Simulation summary

Calculations on cubic ordered BeTe0.25Se0.75 [P-43m] (temperature: 300) with r²SCAN+rVV10 yield a lattice thermal conductivity along c at 300 K by the Boltzmann equation in r2SCAN of 49.59 W/(m K). With r2SCAN, we obtain for monoclinic ordered Cs2Ga0.5Al0.5SbTe [C2] (temperature: 300) a lattice thermal conductivity along c at 300 K by the Boltzmann equation in r2SCAN of 0.45 W/(m K). Calculations on trigonal MoP2S2 [P3m1] (temperature: 300) with r²SCAN+rVV10 yield a lattice thermal conductivity along c at 300 K by the Boltzmann equation in r2SCAN of 0.72 W/(m K). Calculations on 2H delafossite copper aluminum dioxide (temperature: 300, grain: 20) with r2SCAN yield a lattice thermal conductivity along c at 300 K by the Boltzmann equation in r2SCAN of 78.87 W/(m K). As measured, CuAlO2 (delafossite, R-3m) has a thermal conductivity of 3.5 W/(m K) (298 K, bulk material). With r²SCAN+rVV10, we obtain for ZnBe2Se3 [R3m] (temperature: 300, grain: 20) a lattice thermal conductivity along c at 300 K by the Boltzmann equation in r2SCAN of 17.21 W/(m K). Calculations on 2H-carborundum [P6_3mc] (temperature: 300) with r2SCAN yield a lattice thermal conductivity along c at 300 K by the Boltzmann equation in r2SCAN of 425.43 W/(m K). In experiments on SiC (4H, P63mc), the thermal conductivity is 345 W/(m K) (single crystal, along c, 300 K, semi-insulating). With r²SCAN+rVV10, we obtain for rhombohedral ordered BeTe0.8Se0.2 [R3m] (temperature: 300) a lattice thermal conductivity along c at 300 K by the Boltzmann equation in r2SCAN of 35.04 W/(m K). Calculations on cubic WSc2N4 [Fd-3m] (temperature: 300) with r2SCAN yield a lattice thermal conductivity along c at 300 K by the Boltzmann equation in r2SCAN of 19.15 W/(m K). Calculations on tetragonal BeZnS2 [P-4m2] (temperature: 300) with r2SCAN yield a lattice thermal conductivity along c at 300 K by the Boltzmann equation in r2SCAN of 20.74 W/(m K). With r2SCAN, we obtain for wurtzite aluminium nitride (temperature: 300) a lattice thermal conductivity along c at 300 K by the Boltzmann equation in r2SCAN of 311.45 W/(m K). Experiment gives it a thermal conductivity of 170 W/(m K) (manufacturer's data). Calculations on In2Al2GeTe4 [C2] (temperature: 300) with r²SCAN+rVV10 yield a lattice thermal conductivity along c at 300 K by the Boltzmann equation in r2SCAN of 4.37 W/(m K). With r2SCAN, we obtain for delafossite AlAuO2 [R-3m] (temperature: 300) a lattice thermal conductivity along c at 300 K by the Boltzmann equation in r2SCAN of 35.21 W/(m K). With r2SCAN, we obtain for rhombohedral Mg6LuKS8 [R-3m] (temperature: 300) a lattice thermal conductivity along c at 300 K by the Boltzmann equation in r2SCAN of 2.60 W/(m K). Calculations on rhombohedral Al4Si4C7 [R-3m] (temperature: 300) with r2SCAN yield a lattice thermal conductivity along c at 300 K by the Boltzmann equation in r2SCAN of 43.46 W/(m K). With r2SCAN, we obtain for cubic ordered Mg0.25Zn0.75O [P-43m] (temperature: 300, grain: 20) a lattice thermal conductivity along c at 300 K by the Boltzmann equation in r2SCAN of 34.48 W/(m K). With r²SCAN+rVV10, we obtain for beta-NaFeO2-type zinc germanium dinitride (temperature: 300) a lattice thermal conductivity along c at 300 K by the Boltzmann equation in r2SCAN of 71.97 W/(m K).